Computed values

Crystal  Symmetry  System  Functional  Volume [Å³ per atom]
Zn₄MgSe₄Te  No. 44  -2.4% equibiaxial strain in (001)  PET-MAD-S 1.6+D3(BJ) (machine-learned potential)  23.6